Within SevenNet-l3i5 (machine-learned potential), BaGe2O3 [Imma] is found to have a shear modulus (Hill average) of 10.39 GPa, a Young's modulus (Hill average) of 28.32 GPa, a Poisson's ratio (Hill average) of 0.363, a longitudinal speed of sound in a polycrystal of 3.206 km/s, a transverse speed of sound in a polycrystal of 1.489 km/s and an elastic Debye temperature of 185.4 K.
Experimentally, ZnSiO3 (phase not stated) has a formation enthalpy of -1262 kJ/mol. Within SevenNet-0 (machine-learned potential), ilmenite-type ZnSiO3 [R-3] is found to have a formation energy of -2.16 eV/atom.